NbN in Fm-3m, at 9 GPa | DFT (PBEsol) | Fermi-level density of states: 0.419 states/eV per atom | average band velocity magnitude at E_F: 9.100 10⁵ m/s